{"formula": "a-InGaZnO (In:Ga:Zn = 2:1:2)", "case": "Zn atom (bonded to 5 O; 3.47 Å from the defect) at an O vacancy holding one H (charge +1; as H on metal; the missing O was bonded to 1 In, 1 Ga and 1 Zn; nearest metals Ga at 1.6 Å, Zn at 2.0 Å, In at 2.4 Å, Zn at 3.5 Å and Zn at 3.7 Å)", "xc": "LAK on r2SCAN geometries", "remark": "such values missed their lab check; a learned potential made the glass", "nuclear quadrupole coupling constant C_Q of ⁶⁷Zn [MHz]": -14.4}
{"formula": "amorphous-phase InGaZnO4", "case": "Zn atom (bonded to 4 O at 1.90 to 2.10 Å), defect-free quenched configuration #3", "xc": "DFT (r2SCAN)", "remark": "such values missed their lab check; a learned potential made the glass", "nuclear quadrupole coupling constant C_Q of ⁶⁷Zn [MHz]": -21.2, "quadrupolar asymmetry parameter η_Q": 0.66}
{"formula": "amorphous In-Ga-Zn oxide (In:Ga:Zn = 2:3:1)", "case": "Zn atom (bonded to 4 O; 3.73 Å from the defect) at interstitial H (charge -1; as a hydroxyl; nearest metals Ga at 2.3 Å, Ga at 2.4 Å, Ga at 2.5 Å, In at 2.5 Å and In at 2.8 Å)", "xc": "DFT (r2SCAN)", "remark": "such values missed their lab check; a learned potential made the glass; it may ionize in a larger cell; metals trap two of the electrons, and in HSE06 such forms are almost never as stable as charge +1", "nuclear quadrupole coupling constant C_Q of ⁶⁷Zn [MHz]": -23.6, "quadrupolar asymmetry parameter η_Q": 0.47}
{"formula": "amorphous In-Ga-Zn oxide (In:Ga:Zn = 3:1:1)", "case": "Zn atom (bonded to 3 O; to 4 O without the defect; 1.99 Å from the defect) at an O vacancy holding one H (charge -1; as H on metal; the missing O was bonded to 2 In and 1 Zn; nearest metals Ga at 1.1 Å, Zn at 1.8 Å, Zn at 2.0 Å, In at 3.3 Å and Zn at 3.4 Å)", "xc": "LAK on r2SCAN geometries", "remark": "such values missed their lab check; a learned potential made the glass; it may ionize in a larger cell; metals trap two of the electrons, and in HSE06 such forms are almost never as stable as charge +1", "nuclear quadrupole coupling constant C_Q of ⁶⁷Zn [MHz]": 36.7}
{"formula": "a-InGaZnO (In:Ga:Zn = 3:1:2)", "case": "Zn atom (bonded to 4 O at 1.90 to 2.03 Å), defect-free quenched configuration #1", "xc": "r2SCAN with semicore states", "remark": "such values missed their lab check; a learned potential made the glass", "nuclear quadrupole coupling constant C_Q of ⁶⁷Zn [MHz]": 36.5}
{"formula": "amorphous InZnO_x (In/Zn = 1/1)", "case": "Zn atom (bonded to 4 O; 3.22 Å from the defect) at an O vacancy holding two H (charge 0; as two H on metals; the missing O was bonded to 3 In and 1 Zn; nearest metals Zn at 1.9 Å, In at 2.1 Å, In at 2.2 Å, In at 2.7 Å and Zn at 3.2 Å)", "xc": "LAK on r2SCAN geometries", "remark": "such values missed their lab check; a learned potential made the glass", "nuclear quadrupole coupling constant C_Q of ⁶⁷Zn [MHz]": 27.7}
{"formula": "a-InGaZnO (In:Ga:Zn = 5:1:3)", "case": "Zn atom (with a share of the trapped electrons; neighbours O at 1.98, 2.06, 2.09 and 2.22 Å; nearest metal In at 2.55 Å; 2.3 Å from the defect) at an O vacancy holding one H (charge -1; as H on metal; the missing O was bonded to 2 In, 1 Ga and 1 Zn; nearest metals Ga at 2.0 Å, In at 2.2 Å, In at 2.2 Å, Zn at 2.3 Å and In at 3.4 Å)", "xc": "DFT (r2SCAN)", "remark": "such values missed their lab check; a learned potential made the glass; it may ionize in a larger cell; metals trap two of the electrons, and in HSE06 such forms are almost never as stable as charge +1", "nuclear quadrupole coupling constant C_Q of ⁶⁷Zn [MHz]": -8.4, "quadrupolar asymmetry parameter η_Q": 0.36}
{"formula": "a-InGaZnO (In:Ga:Zn = 1:3:6)", "case": "Zn atom (bonded to 4 O; to 5 O without the defect; 2.01 Å from the defect) at an O vacancy (charge +2; the missing O was bonded to 1 Ga and 3 Zn; nearest metals Zn at 2.0 Å, Zn at 2.5 Å, Zn at 2.7 Å, Ga at 2.8 Å and Ga at 3.1 Å)", "xc": "DFT (r2SCAN)", "remark": "such values missed their lab check; a learned potential made the glass; includes a lasting rearrangement of the glass", "nuclear quadrupole coupling constant C_Q of ⁶⁷Zn [MHz]": -14.0, "quadrupolar asymmetry parameter η_Q": 0.15}
{"formula": "a-InGaZnO (In:Ga:Zn = 2:1:3)", "case": "Zn atom (neighbours O at 2.00, 2.01 and 2.08 Å; H at 1.58 Å; nearest metal Zn at 3.08 Å; 1.58 Å from the defect) at interstitial H (charge -1; as H on metal; nearest metals Zn at 1.6 Å, Zn at 1.9 Å, Zn at 2.8 Å, Zn at 3.0 Å and In at 3.1 Å)", "xc": "LAK on r2SCAN geometries", "remark": "such values missed their lab check; a learned potential made the glass; the structure isn't a minimum in HSE06; usually not the lowest form at this charge; the sign means little, as η is near 1", "nuclear quadrupole coupling constant C_Q of ⁶⁷Zn [MHz]": 16.5, "quadrupolar asymmetry parameter η_Q": 0.94}
{"formula": "amorphous InZnO_x (In/Zn = 2/1)", "case": "Zn atom (bonded to 4 O; 3.75 Å from the defect) at an O vacancy holding one H (charge -1; as H on metal; the missing O was bonded to 3 In; nearest metals In at 2.0 Å, In at 2.0 Å, In at 2.2 Å, In at 3.3 Å and In at 3.8 Å)", "xc": "HSE06 on r2SCAN geometries", "remark": "such values missed their lab check; a learned potential made the glass; the structure isn't a minimum in HSE06; it may ionize in a larger cell; metals trap two of the electrons, and in HSE06 such forms are almost never as stable as charge +1; includes a lasting rearrangement of the glass; the sign means little, as η is near 1", "nuclear quadrupole coupling constant C_Q of ⁶⁷Zn [MHz]": 18.3}
{"formula": "a-InGaZnO (In:Ga:Zn = 1:1:4)", "case": "Zn atom (bonded to 4 O; 3.65 Å from the defect) at an O vacancy (charge 0; the missing O was bonded to 1 Ga and 2 Zn; nearest metals Zn at 1.5 Å, Ga at 1.6 Å, Zn at 1.8 Å, Zn at 3.4 Å and In at 3.6 Å)", "xc": "HSE06 on r2SCAN geometries", "remark": "such values missed their lab check; a learned potential made the glass", "nuclear quadrupole coupling constant C_Q of ⁶⁷Zn [MHz]": 9.6}
{"formula": "a-InGaZnO (In:Ga:Zn = 1:2:1)", "case": "Zn atom (bonded to 4 O; 2.35 Å from the defect) at interstitial H (charge -1; as a hydroxyl; nearest metals Zn at 2.3 Å, Zn at 2.4 Å, Ga at 2.5 Å, In at 2.7 Å and In at 3.0 Å)", "xc": "LAK on r2SCAN geometries", "remark": "such values missed their lab check; a learned potential made the glass; metals trap two of the electrons, and in HSE06 such forms are almost never as stable as charge +1", "nuclear quadrupole coupling constant C_Q of ⁶⁷Zn [MHz]": 22.8}
{"formula": "a-InGaZnO (In:Ga:Zn = 1:3:2)", "case": "Zn atom (neighbours O at 1.90, 1.92, 1.93 and 2.14 Å; nearest metal Zn at 2.84 Å; 2.73 Å from the defect) at interstitial H (charge +1; as a hydroxyl; nearest metals Ga at 2.5 Å, Zn at 2.7 Å, In at 2.8 Å, Ga at 3.4 Å and Ga at 3.4 Å)", "xc": "HSE06 on r2SCAN geometries", "remark": "such values missed their lab check; a learned potential made the glass", "nuclear quadrupole coupling constant C_Q of ⁶⁷Zn [MHz]": 30.3, "quadrupolar asymmetry parameter η_Q": 0.62}
{"formula": "a-InGaZnO (In:Ga:Zn = 4:2:3)", "case": "Zn atom (bonded to 5 O; 2.75 Å from the defect) at interstitial H (charge -1; as a hydroxyl; nearest metals Ga at 2.4 Å, Zn at 2.6 Å, Zn at 2.8 Å, In at 2.9 Å and Ga at 3.0 Å)", "xc": "HSE06 on r2SCAN geometries", "remark": "such values missed their lab check; a learned potential made the glass; metals trap two of the electrons, and in HSE06 such forms are almost never as stable as charge +1", "nuclear quadrupole coupling constant C_Q of ⁶⁷Zn [MHz]": 14.8}
{"formula": "a-InGaZnO (In:Ga:Zn = 2:2:1)", "case": "Zn atom (neighbours O at 1.92, 1.98, 2.01 and 2.49 Å; H at 1.68 Å; nearest metal Ga at 2.87 Å; 1.68 Å from the defect) at interstitial H (charge -1; as H on metal; nearest metals Zn at 1.7 Å, Ga at 1.7 Å, Ga at 3.1 Å, Ga at 3.4 Å and Zn at 3.5 Å)", "xc": "DFT (r2SCAN)", "remark": "such values missed their lab check; a learned potential made the glass; usually not the lowest form at this charge", "nuclear quadrupole coupling constant C_Q of ⁶⁷Zn [MHz]": -10.7, "quadrupolar asymmetry parameter η_Q": 0.74}
{"formula": "amorphous InZnO_x (In/Zn = 1/5)", "case": "Zn atom (bonded to 4 O; 3.12 Å from the defect) at an O vacancy holding one H (charge -1; as H on metal; the missing O was bonded to 4 Zn; nearest metals Zn at 1.8 Å, Zn at 1.9 Å, Zn at 2.1 Å, Zn at 2.7 Å and Zn at 3.1 Å)", "xc": "HSE06 on r2SCAN geometries", "remark": "such values missed their lab check; a learned potential made the glass; it may ionize in a larger cell; metals trap two of the electrons, and in HSE06 such forms are almost never as stable as charge +1", "nuclear quadrupole coupling constant C_Q of ⁶⁷Zn [MHz]": 15.0}
{"formula": "amorphous In-Ga-Zn oxide (In:Ga:Zn = 1:1:2)", "case": "Zn atom (bonded to 5 O; to 4 O without the defect; 2.60 Å from the defect) at interstitial H (charge +1; as a hydroxyl; nearest metals Zn at 2.5 Å, Zn at 2.6 Å, In at 2.8 Å, Zn at 2.8 Å and Zn at 2.9 Å)", "xc": "HSE06 on r2SCAN geometries", "remark": "such values missed their lab check; a learned potential made the glass", "nuclear quadrupole coupling constant C_Q of ⁶⁷Zn [MHz]": 15.2}
{"formula": "amorphous InZnO_x (In/Zn = 1/2)", "case": "Zn atom (bonded to 4 O; to 5 O without the defect; 3.75 Å from the defect) at an O vacancy holding one H (charge -1; as H on metal; the missing O was bonded to 1 In and 3 Zn; nearest metals In at 1.9 Å, Zn at 1.9 Å, Zn at 2.3 Å, Zn at 2.4 Å and Zn at 3.6 Å)", "xc": "LAK on r2SCAN geometries", "remark": "such values missed their lab check; a learned potential made the glass; it may ionize in a larger cell; metals trap two of the electrons, and in HSE06 such forms are almost never as stable as charge +1", "nuclear quadrupole coupling constant C_Q of ⁶⁷Zn [MHz]": 34.9}
{"formula": "amorphous In-Zn oxide (In:Zn = 1:3)", "case": "Zn atom (bonded to 4 O; 3.64 Å from the defect) at an O vacancy holding one H (charge -1; as H on metal; the missing O was bonded to 1 In and 3 Zn; nearest metals Zn at 2.0 Å, Zn at 2.1 Å, Zn at 2.4 Å, In at 2.5 Å and Zn at 3.1 Å)", "xc": "HSE06 on r2SCAN geometries", "remark": "such values missed their lab check; a learned potential made the glass; it may ionize in a larger cell; metals trap two of the electrons, and in HSE06 such forms are almost never as stable as charge +1; includes a lasting rearrangement of the glass", "nuclear quadrupole coupling constant C_Q of ⁶⁷Zn [MHz]": -21.5}
{"formula": "a-InGaZnO (In:Ga:Zn = 5:1:6)", "case": "Zn atom (bonded to 4 O at 1.95 to 2.00 Å) (the higher in coupling of 2 such), defect-free quenched configuration #1", "xc": "DFT (r2SCAN)", "remark": "such values missed their lab check; a learned potential made the glass", "nuclear quadrupole coupling constant C_Q of ⁶⁷Zn [MHz]": 12.4, "quadrupolar asymmetry parameter η_Q": 0.67}
{"formula": "a-InGaZnO (In:Ga:Zn = 2:1:1)", "case": "Zn atom (bonded to 4 O and 1 H; to 4 O without the defect; 1.88 Å from the defect) at an O vacancy holding one H (charge -1; as H on metal; the missing O was bonded to 3 In and 1 Zn; nearest metals In at 2.0 Å, In at 2.1 Å, Zn at 2.3 Å, In at 2.5 Å and Zn at 3.3 Å)", "xc": "LAK on r2SCAN geometries", "remark": "such values missed their lab check; a learned potential made the glass; it may ionize in a larger cell; metals trap two of the electrons, and in HSE06 such forms are almost never as stable as charge +1; includes a lasting rearrangement of the glass", "nuclear quadrupole coupling constant C_Q of ⁶⁷Zn [MHz]": -22.8}
{"formula": "amorphous GaZnO_x (Ga/Zn = 1/2)", "case": "Zn atom (bonded to 4 O; to 5 O without the defect; 3.80 Å from the defect) at an O vacancy (charge +2; the missing O was bonded to 2 Ga and 2 Zn; nearest metals Zn at 1.6 Å, Zn at 2.1 Å, Ga at 2.4 Å, Ga at 2.9 Å and Zn at 3.1 Å)", "xc": "DFT (r2SCAN)", "remark": "such values missed their lab check; a learned potential made the glass; includes a lasting rearrangement of the glass", "nuclear quadrupole coupling constant C_Q of ⁶⁷Zn [MHz]": -23.2, "quadrupolar asymmetry parameter η_Q": 0.29}
{"formula": "amorphous GaZnO_x (Ga/Zn = 1/5)", "case": "Zn atom (bonded to 4 O; 2.67 Å from the defect) at interstitial H (charge +1; as a hydroxyl; nearest metals Zn at 2.4 Å, Zn at 2.6 Å, Zn at 2.6 Å, Zn at 2.6 Å and Zn at 2.7 Å)", "xc": "LAK on r2SCAN geometries", "remark": "such values missed their lab check; a learned potential made the glass", "nuclear quadrupole coupling constant C_Q of ⁶⁷Zn [MHz]": -28.2}